Simulation summary

Q: What does MACE-MPA-0 (machine-learned potential) give for tetragonal Sr₂TaSnO₆ (space group P4/mmm, #123)?
A: The isotropic shear modulus μ (Hill approximation) is 68.98 GPa, the Young's modulus (Voigt–Reuss–Hill average) is 165.9 GPa, the C11 is 235.4 GPa, the C12 is 40.11 GPa, the C13 is 28.44 GPa and the C33 is 179.8 GPa.

Q: What does rev-vdW-DF2 give for rock-salt ScN (space group Fm-3m)?
A: The isotropic shear modulus μ (Hill approximation) is 163.2 GPa, the Young's modulus (Voigt–Reuss–Hill average) is 388.0 GPa, the C11 is 417.1 GPa, the C12 is 102.9 GPa, the C44 is 167.5 GPa and the νH is 0.189.

Task: estimate the PET-OMat-S (machine-learned potential) result for tetragonal ZrCrN₂ (space group P4/mmm, #123).
Answer: isotropic shear modulus μ (Hill approximation) 125.8 GPa, Young's modulus (Voigt–Reuss–Hill average) 312.4 GPa, C11 370.2 GPa, C12 124.1 GPa, C13 101.5 GPa and C33 421.2 GPa

Task: estimate the DFT (PBEsol) result for Hg4TeSSe2 (space group P3m1) (1 + 1 superlattice) (remark: doubtful).
Answer: isotropic shear modulus μ (Hill approximation) 11.87 GPa, Young's modulus (Voigt–Reuss–Hill average) 32.97 GPa, C11 64.20 GPa, C12 46.75 GPa, C13 35.26 GPa and C33 81.53 GPa